First-principles data

r2SCAN+rVV10 run on a shorted capacitor of wurtzite Al0.67Sc0.33N (0001) between Ti-ended TiN(111) electrodes, 8 cation planes thick, ordered alloy with zigzag chains of the rarer cation, rock-salt TiN strained to fit the film, abrupt single-domain model, with Sc in place of all the outermost cations at its top interface, polarized away from the top interface, planes counted from the interface that the polarization points away from (remark: not checked against measurements; the electrode is strained by up to 5.6%) finished: cation ⟨q_Bader⟩ in cation layer 7 = 2.22 e, cation ⟨q_Bader⟩ in cation layer 8 = 1.71 e
r2SCAN+rVV10 run on a shorted capacitor of wurtzite Zn0.67Mg0.33O (0001) between N-ended ZrN(111) electrodes, 8 cation planes thick, ordered alloy with zigzag chains of the rarer cation, rock-salt ZrN strained to fit the film, abrupt single-domain model, planes counted from the interface that the polarization points away from (remark: not checked against measurements; an electrode reconstructed) finished: cation ⟨q_Bader⟩ in cation layer 7 = 1.41 e, cation ⟨q_Bader⟩ in cation layer 8 = 1.40 e
r2SCAN+rVV10 run on a shorted capacitor of wurtzite Al0.67Sc0.33N (0001) between Pt(111) electrodes, 8 cation planes thick, ordered alloy with zigzag chains of the rarer cation, fcc Pt strained to fit the film, abrupt single-domain model, with Nb in place of the metal of the electrode's first plane at its top interface, polarized away from the top interface, planes counted from the interface that the polarization points away from (remark: not checked against measurements; an electrode reconstructed) finished: cation ⟨q_Bader⟩ in cation layer 7 = 2.23 e, cation ⟨q_Bader⟩ in cation layer 8 = 2.18 e
r2SCAN+rVV10 run on ferroelectric Pca2_1 Hf0.5Zr0.5O2(001) film sandwiched between Ti-terminated TiN(111) electrodes under short-circuit conditions, 8 cation planes thick, ordered alloy, rock-salt TiN strained to fit the film, abrupt single-domain model, polarization counted from cubic fluorite, with Ta in place of the metal of the electrode's first plane at its top interface, polarized away from the top interface, planes counted from the interface that the polarization points away from (remark: not checked against measurements; the film became distorted at an interface) finished: cation ⟨q_Bader⟩ in cation layer 7 = 2.54 e, cation ⟨q_Bader⟩ in cation layer 8 = 1.95 e
r2SCAN+rVV10 run on ferroelectric o-phase (Pca21) ZrO2 (001) layer between two grounded W (110) contacts, 8 cation planes thick, bcc W strained to fit the film, abrupt single-domain model, polarization counted from cubic fluorite, with 1 O added for each outermost cation at its top interface, polarized toward the top interface, planes counted from the interface that the polarization points away from (remark: not checked against measurements) finished: cation ⟨q_Bader⟩ in cation layer 7 = 2.68 e, cation ⟨q_Bader⟩ in cation layer 8 = 2.58 e
r2SCAN+rVV10 run on a shorted capacitor of polar (Pca21) Hf0.5Zr0.5O2 (001) between Zr(0001) electrodes, 8 cation planes thick, ordered alloy, hcp Zr strained to fit the film, abrupt single-domain model, polarization counted from cubic fluorite, polarized from bottom to top, with one O moved from the film's outermost layer into the electrode at the bottom interface, one per 79 Å², neutral cell, planes counted from the interface that the polarization points away from (remark: not checked against measurements; the electrode is strained by up to 6.6%; an electrode reconstructed) finished: cation ⟨q_Bader⟩ in cation layer 7 = 2.66 e, cation ⟨q_Bader⟩ in cation layer 8 = 2.01 e
r2SCAN+rVV10 run on ferroelectric Pca2_1 ZrO2(001) film sandwiched between N-terminated ZrN(111) electrodes under short-circuit conditions, 8 cation planes thick, rock-salt ZrN strained to fit the film, single domain, polarization counted from cubic fluorite, planes counted from the interface that the polarization points away from (remark: not checked against measurements; the electrode is strained by up to 6.2%; an electrode reconstructed; an interface reacted) finished: cation ⟨q_Bader⟩ in cation layer 7 = 2.65 e, cation ⟨q_Bader⟩ in cation layer 8 = 2.54 e
r2SCAN+rVV10 run on shorted VN/PbTiO3/VN ferroelectric capacitor (tetragonal P4mm film, all layers (001)-oriented), 16 cation planes thick, ending in TiO2 below and PbO above, rock-salt VN strained to fit the film, abrupt single-domain model, polarized toward the top interface, planes counted from the interface that the polarization points away from (remark: not checked against measurements; the electrode is strained by up to 5.3%) finished: cation ⟨q_Bader⟩ in cation layer 7 = 2.29 e, cation ⟨q_Bader⟩ in cation layer 8 = 1.43 e, cation ⟨q_Bader⟩ in cation layer 9 = 2.29 e, cation ⟨q_Bader⟩ in cation layer 10 = 1.43 e, cation ⟨q_Bader⟩ in cation layer 11 = 2.29 e, cation ⟨q_Bader⟩ in cation layer 12 = 1.43 e
r2SCAN+rVV10 run on a shorted capacitor of wurtzite AlN (0001) between O-ended IrO2(101) electrodes, 8 cation planes thick, rutile IrO2 strained to fit the film, single domain, polarized from bottom to top, with one N vacancy in the outermost layer at the top interface, one per 50 Å², neutral cell, planes counted from the interface that the polarization points away from (remark: not checked against measurements; an electrode reconstructed) finished: cation ⟨q_Bader⟩ in cation layer 7 = 2.27 e, cation ⟨q_Bader⟩ in cation layer 8 = 2.23 e
r2SCAN+rVV10 run on ferroelectric o-phase (Pca21) Hf0.5Zr0.5O2 (001) layer between two grounded W (110) contacts, 8 cation planes thick, ordered alloy, bcc W strained to fit the film, abrupt single-domain model, polarization counted from cubic fluorite, with Zr in place of all the outermost cations at its top interface, polarized toward the top interface, planes counted from the interface that the polarization points away from (remark: not checked against measurements) finished: cation ⟨q_Bader⟩ in cation layer 7 = 2.66 e, cation ⟨q_Bader⟩ in cation layer 8 = 2.28 e
r2SCAN+rVV10 run on short-circuited metal-ferroelectric-metal capacitor with (001)-oriented Pca21 Hf0.5Zr0.5O2 and RuAl(110) electrodes, 8 cation planes thick, ordered alloy, CsCl-type RuAl strained to fit the film, abrupt single-domain model, polarization counted from cubic fluorite, with 1/2 O added and 1/2 H added for each outermost cation at its top interface, polarized toward the top interface, planes counted from the interface that the polarization points away from (remark: not checked against measurements) finished: cation ⟨q_Bader⟩ in cation layer 7 = 2.66 e, cation ⟨q_Bader⟩ in cation layer 8 = 2.55 e
r2SCAN+rVV10 run on (0001)-oriented wurtzite AlN between short-circuited oxygen-terminated RuO2(101) electrodes, 8 cation planes thick, rutile RuO2 strained to fit the film, single domain, polarized from bottom to top, with one N moved from the film's outermost layer into the electrode at the bottom interface, one per 50 Å², neutral cell, planes counted from the interface that the polarization points away from (remark: not checked against measurements; an electrode reconstructed; the vacancy moved or changed its form; the defect may be spread over several sites) finished: cation ⟨q_Bader⟩ in cation layer 7 = 2.40 e, cation ⟨q_Bader⟩ in cation layer 8 = 2.38 e
r2SCAN+rVV10 run on short-circuited stack of SrO-terminated SrRuO3(001) bottom electrode, tetragonal P4mm BaTiO3 (001) film and Pt(001) top electrode, slab of 17 cation planes, TiO2-terminated, cubic perovskite SrRuO3 and fcc Pt strained to fit the film, sharp single-domain model, P directed toward the bottom interface, planes indexed from the top (remark: not checked against measurements) finished: cation ⟨q_Bader⟩ in cation layer 7 = 2.29 e, cation ⟨q_Bader⟩ in cation layer 8 = 1.56 e, cation ⟨q_Bader⟩ in cation layer 9 = 2.29 e, cation ⟨q_Bader⟩ in cation layer 10 = 1.56 e, cation ⟨q_Bader⟩ in cation layer 11 = 2.29 e, cation ⟨q_Bader⟩ in cation layer 12 = 1.56 e
r2SCAN+rVV10 run on a shorted capacitor of wurtzite Al0.67Sc0.33N (0001) between Mo(110) electrodes, 8 cation planes thick, ordered alloy with zigzag chains of the rarer cation, bcc Mo strained to fit the film, single domain, with 1/3 O added for each outermost cation at its top interface, polarized toward the top interface, planes counted from the interface that the polarization points away from (remark: not checked against measurements; an interface reacted) finished: cation ⟨q_Bader⟩ in cation layer 7 = 2.23 e, cation ⟨q_Bader⟩ in cation layer 8 = 2.06 e